## amorphous multicomponent oxide with In, Ga and Zn cations in a mole ratio of 1:3:6, interstitial H (charge 0; as H on metal; nearest metals Zn at 1.8 Å, Zn at 2.4 Å, Ga at 2.7 Å, Ga at 2.8 Å and In at 3.3 Å)
HSE06 results
remark: not checked against measurements; a learned potential made the glass; the structure isn't a minimum in HSE06
energy above the mean of the adjacent charge states, positive if this form is never stable, only the hydride counted at -1: 2.26 eV

## amorphous GaZnO_x (Ga/Zn = 1/1), O vacancy holding one H (charge 0; as H on metal; the missing O was bonded to 1 Ga and 2 Zn; nearest metals Ga at 1.7 Å, Zn at 2.0 Å, Zn at 2.1 Å, Ga at 2.9 Å and Zn at 3.3 Å)
HSE06 results
remark: not checked against measurements; a learned potential made the glass; it may ionize in a larger cell
excess energy over the mean of the next higher and next lower charge states (positive means never the ground state): 0.50 eV

## amorphous InGaZnO4 (cooled at 3 K/ps), interstitial H (charge 0; as H on metal; nearest metals Zn at 1.8 Å, Zn at 1.9 Å, Ga at 2.5 Å, Zn at 2.8 Å and Ga at 3.2 Å)
HSE06 results
remark: not checked against measurements; a learned potential made the glass; the structure isn't a minimum in HSE06
energy above the mean of the adjacent charge states, positive if this form is never stable, only the hydride counted at -1: 1.97 eV